First-principles data

| Crystal | System | Method | Remark | Result | experimental value |
|---|---|---|---|---|---|
| Fm-3m LaS(100) on R-3m CuGaO2(01-12) | - | r2SCAN+rVV10 | - | minimum interfacial distance 2.43 Å; interface dipole (ID) -2.32 eV | - |
| Mn5Si3-type Ti₅Si₃(101̄0)/cubic pyrochlore Ca₂Nb₂O₇(110) junction | - | r2SCAN+rVV10 | this method failed a lab check: work of separation | interfacial work of separation 1.85 J m-2 | - |
| diamond(111)–WC interface | - | r2SCAN with HSE06 band edges | this method failed its lab check | barrier height Φ_Bn 4.26 eV; barrier height Φ_Bp 1.04 eV | - |
| Si(111)–Cr₃Si interface, with Zn segregation | - | r2SCAN with HSE06 band edges | this method failed its lab check | barrier height Φ_Bn 0.35 eV; barrier height Φ_Bp 0.77 eV | - |
| Tb on 3C-SiC(110) | - | r2SCAN with HSE06 band edges | this method failed its lab check; 4f levels left out | barrier height Φ_Bn 0.64 eV; barrier height Φ_Bp 1.59 eV | Tb on SiC (3C): Schottky barrier for electrons = 0.35 eV (n-type, as-deposited contact) |
| amorphous HfO₂ with a Tc₃Pt metal gate | - | DFT-r2SCAN | a learned potential made the glass | work function Φ of the detached electrode 4.416 eV; unrelaxed work of separation 2.538 J m-2 | - |
| trigonal Sb₂Te(0001)/polar orthorhombic ZrO₂(100) junction | - | r2SCAN+rVV10 | - | minimum interfacial distance 3.05 Å; interface dipole (ID) -0.52 eV | - |
| amorphous HfSiO₄ with a crystalline PtW metal gate | - | DFT-r2SCAN | a learned potential made the glass; this method failed its lab check | eWF 4.946 eV | - |
| Ge/ZnS0.25Se0.5Te0.25 on GaAs(110) | - | HSE06 with spin–orbit coupling | - | valence band lineup (Ge measured from ZnS₀.₂₅Se₀.₅Te₀.₂₅) 1.175 eV; calculated band gap of Ge 0.711 eV; calculated band gap of ZnS₀.₂₅Se₀.₅Te₀.₂₅ 1.966 eV | - |
| rhombohedral YOF(0001) grown on CrVO4-type InVO₄(010) | - | r2SCAN+rVV10 with HSE06 band edges | - | valence band lineup (YOF measured from InVO₄) 1.69 eV; conduction band lineup (YOF measured from InVO₄) 3.70 eV | - |
| Cu(111) on TiSi-ended Ti5Si3(10−11) (Mn5Si3 structure) | - | r2SCAN+rVV10 | - | interfacial work of separation 2.94 J m-2; work of adhesion (lesser of the work of separation and twice the metal surface energy) 2.94 J m-2; wetting angle θ 54 deg; interfacial spacing d 1.70 Å | - |
| tetragonal Pt₂Si(112) on a tetragonal ZnSnP₂(110) substrate | - | r2SCAN+rVV10 with HSE06 band edges | this method failed a lab check: a barrier's change between two metals on one substrate | barrier height Φ_Bn 0.73 eV; barrier height Φ_Bp 0.98 eV | - |
| film of amorphous Ga₀.₆Ta₀.₄O₁.₉ on monolayer MoSe₂ | - | r2SCAN with hybrid band edges | a learned potential made the glass; this method failed its lab check | electron barrier height 0.911 eV; hole barrier height 3.182 eV | - |
| Pm-3m PrMg(110) on P21/m In6S7(101) | - | r2SCAN+rVV10 with HSE06 band edges | this method failed a lab check: a barrier's change between two metals on one substrate; 4f levels left out | barrier height Φ_Bn -0.09 eV; barrier height Φ_Bp 0.80 eV | - |
| InₓGa₁₋ₓAs (x = 0.375)/AlₓGa₁₋ₓAs (x = 0.125) heterojunction on GaP₀.₅₆₂₅Sb₀.₄₃₇₅(110) | - | HSE06 with spin–orbit coupling | - | conduction band lineup (Al₀.₁₂₅Ga₀.₈₇₅As measured from In₀.₃₇₅Ga₀.₆₂₅As) 0.220 eV; valence band lineup (In₀.₃₇₅Ga₀.₆₂₅As measured from Al₀.₁₂₅Ga₀.₈₇₅As) 0.151 eV; calculated band gap of In₀.₃₇₅Ga₀.₆₂₅As 0.827 eV; calculated band gap of Al₀.₁₂₅Ga₀.₈₇₅As 1.198 eV | - |
| zircon-type ZrSiO₄(101) covered by Re(0001) | - | r2SCAN+rVV10 | - | interfacial spacing d 2.31 Å | - |
| InₓGa₁₋ₓAs (x = 0.0625)/ZnₓMg₁₋ₓSe (x = 0.6875) heterojunction on GaAs(110) | - | HSE06 with spin–orbit coupling | - | valence band lineup (In₀.₀₆₂₅Ga₀.₉₃₇₅As measured from Zn₀.₆₈₇₅Mg₀.₃₁₂₅Se) 1.211 eV; calculated band gap of In₀.₀₆₂₅Ga₀.₉₃₇₅As 1.203 eV; calculated band gap of Zn₀.₆₈₇₅Mg₀.₃₁₂₅Se 2.597 eV | - |
| Mg replacing Al or In at the interface of In₀.₅Al₀.₅As grown on InP(001) | 1.43×10¹⁴ cm⁻² | DFT-r2SCAN | - | E_seg (relative to bulk InP) -0.06 eV; E_seg (relative to bulk In₀.₅Al₀.₅As) 0.01 eV; dopant energy in bulk In₀.₅Al₀.₅As relative to bulk InP -0.07 eV | - |
| F-43m GaN(110) on Fm-3m PbSe(110) | - | r2SCAN+rVV10 with HSE06 band edges | - | valence band lineup (GaN measured from PbSe) -1.30 eV | - |
| amorphous ZrO₂ with a crystalline TiZrC₂ metal gate, interfacial oxygen 2 nm⁻² | - | DFT-r2SCAN | a learned potential made the glass; this method failed its lab check | eWF 3.466 eV | - |
| hexagonal Ho(101̄0)/oP₁₀-CrB₄(101) junction | - | r2SCAN+rVV10 | - | interfacial work of separation 3.68 J m-2; minimum interfacial distance 2.48 Å; work function difference (Ho minus CrB₄) -1.82 eV | - |
| orthorhombic GeS(100) grown on monoclinic Ta₂O₅(100) | - | r2SCAN+rVV10 with HSE06 band edges | - | valence band lineup (GeS measured from Ta₂O₅) 3.57 eV; conduction band lineup (GeS measured from Ta₂O₅) 0.58 eV | - |
| NaCl-type NaI(100)/rhombohedral Y₆WO₁₂(112̄0) junction | - | r2SCAN+rVV10 | - | interfacial work of separation 0.69 J m-2; minimum interfacial distance 2.30 Å; interface dipole (ID) 1.48 eV | - |
| largely disordered PbRu on amorphous HfO2 with 7 O/nm² between them | - | DFT-r2SCAN | a learned potential made the glass; this method failed its lab check | eWF 4.883 eV | - |